Computed values

## Si(100)-(2×1) surface with one NH₂ and one H per dimer and all NH₂ groups aligned on one side of the row, reaction N-H* + SiMe3(NMe2) → N-SiMe3* + HNMe2 (SiMe3(NMe2) = (dimethylamino)trimethylsilane), 1.18 nm² periodic slab, gas held at 10 Pa
transition-state theory on r²SCAN+rVV10 results
remark: not checked against measurements
Arrhenius activation energy of desorption of the gaseous product (250 °C): 0.30 eV
log10 of the prefactor of desorption of the gaseous product in s⁻¹ (250 °C): 15.6
log10 of the rate constant of desorption of the gaseous product in s⁻¹ (250 °C): 12.8